Task: estimate the PET-OMat-S (machine-learned potential) result for CoCrSb (space group #62) (remark: doubtful: it relaxed to a cell whose proportions differ from the given one's by over 8%).
Answer: V/N 15.5 A^3/atom

Q: What does PET-OMat-S (machine-learned potential) give for AgCuCoSn (space group Pmmm)?
A: The V/N is 15.3 A^3/atom.

Task: estimate the HSE06 result for AlCaCu₂ (space group #166).
Answer: V/N 19.8 A^3/atom

Task: estimate the r²SCAN result for TaCoNi2 (space group P4/mmm).
Answer: V/N 11.9 A^3/atom

Q: What does PET-MAD-S 1.6 (machine-learned potential) give for Li₂SiSrTe₄ (space group #23)?
A: The V/N is 29.8 A^3/atom.

Task: estimate the rev-vdW-DF2 result for Mo₂S₂Se₄W (space group #8) ((001) biaxial strain, ε = -1.2%).
Answer: V/N 19.4 A^3/atom

Task: estimate the mBEEF result for MoN₃Zr₄ (space group #194).
Answer: V/N 13.8 A^3/atom

Q: What does PBEsol+D3(BJ) give for Hg₅MgTe₆ (space group #156) (uniaxial strain ∥ [112̄0]: +0.5%)?
A: The V/N is 32.6 A^3/atom.